Calculations on an O atom (bonded to 2 In and 1 Zn; 3.24 Å from the defect) at two interstitial H from a split H2 (charge 0; as one H on metal and a hydroxyl; the metals nearest to either H are Zn at 1.8 Å, In at 2.0 Å, Zn at 2.5 Å, In at 2.6 Å and In at 2.6 Å) in a-In-Zn-O (cation ratio In:Zn = 2:1) with DFT-r2SCAN (remark: not checked against measurements; a learned potential made the glass; with the core hole its sign may differ) yield an initial-state O 1s core-level shift (CLS) from the mean O binding energy in the defect-free film of -0.41 eV and a defect-induced initial-state shift in the O 1s binding energy of the same atom of 0.05 eV.
Calculations on the band of the Si-O stretch of OH bonded to Si (the lower in wavenumber of 2 such; one mode per cell) at the reacting site after the step O-H* + SiMe3(NC4H8) → O-SiMe2(NC4H8)* + CH4 on SiO2 (amorphous, surface OH: 4.1 nm⁻²) (in-plane cell area of 1.5 nm²) with rev-vdW-DF2 (remark: such values missed their lab check in r2SCAN+rVV10; one small patch, and a learned potential made the glass; the product may have lower forms) yield a harmonic vibrational wavenumber ν̃ of 904 cm⁻¹.
With PBEsol ΔSCF on r2SCAN+rVV10 geometries, we obtain for a surface O atom (bonded to Ta; accepting an H bond from N; 0.4 Å below the adsorbate-free surface's top heavy atom) beside reacted SiMe3(NMe2) (turned into C5H16NSi (with H from the slab, with no bond to the surface)) on a-Ta2O5 functionalized with OH at 4.7 groups/nm² (at a coverage of 0.79/nm²) (remark: its lab check passed, but had no case like this; one small patch, and a learned potential made the glass; the surface is metastable, as it has a lower form; other products may be lower) a binding energy Eb of the oxygen 1s level with respect to the vacuum level of the surface without adsorbates (calibrated to one measured line) of 534.95 eV and an O 1s BE shift from the substrate signal of -0.39 eV.
Calculations on a 2-atom Ru cluster on Si(111), with one CH3 on each top Si atom (unreacted with the surface) with rev-vdW-DF2 (remark: the same calculation in r2SCAN+rVV10 missed its lab check; an atom lies within the surface; may include a change of the surface itself; the lowest form lies wholly beneath the top layer; the two forms lie at unlike depths, so it's no preference of shape; the flat form isn't level) yield an E(heaped or upright) − E(flat-lying) of 6.84 eV.
Calculations on interstitial Si in Hf in P63/mmc with DFT-r2SCAN (remark: not checked against measurements) yield a dissolution energy of Si, referenced to bulk Si of 0.79 eV.
Calculations on CH3CHCHC* → CH2CHCHC* + H* on the Al-terminated Ni2Al3(10-11) surface with RPBE//rev-vdW-DF2 yield an activation energy from the adsorbed reactant of 1.31 eV.
Calculations on an O atom (neighbours Zn at 1.92 Å (which has 4 O), Zn at 1.97 Å (4 O), Ga at 1.99 Å (5 O), Zn at 2.08 Å (4 O)) in a-Ga-Zn-O (cation ratio Ga:Zn = 1:5) (sample 1, generated by quenching, no defect introduced, smeared by 1 eV, energy axis anchored to the peak position measured for ZnO) with r2SCAN with half a core hole (remark: such values missed their lab check; a learned potential made the glass) yield an onset energy of the oxygen K-edge NEXAFS spectrum at the 0.25 Mb level of 532.31 eV, a centroid energy of the O K-edge absorption spectrum between 528 and 548 eV of 539.12 eV, an oxygen K-edge absorption peak energy (1st of 5 peaks) of 534.0 eV, a photon energy of O K-edge absorption peak 2 of 5 of 535.8 eV, an energy of the 3rd of 5 peaks in the O K-edge XAS spectrum of 537.9 eV and an energy of the 4th of 5 peaks in the oxygen K-edge X-ray absorption spectrum of 540.6 eV.
Calculations on an O vacancy plus F close to the interface between orthorhombic-phase Hf0.5Zr0.5O2(100) and amorphous SiO2 (in orthorhombic Hf0.5Zr0.5O2, 1.8 Å from interface 2) with DFT-r2SCAN (remark: one site in one model; not checked against measurements) yield an energy required to remove the F atom to a free neutral atom at fixed defect charge +1 of 7.08 eV, a binding energy (positive if bound) relative to a free F atom (Fermi level at the VBM of orthorhombic Hf0.5Zr0.5O2) of 4.03 eV, a binding energy (positive if bound) relative to a free F atom (Fermi level at mid-gap of orthorhombic Hf0.5Zr0.5O2) of 6.26 eV and a binding energy (positive if bound) relative to a free F atom (Fermi level at the CBM of orthorhombic Hf0.5Zr0.5O2) of 5.27 eV.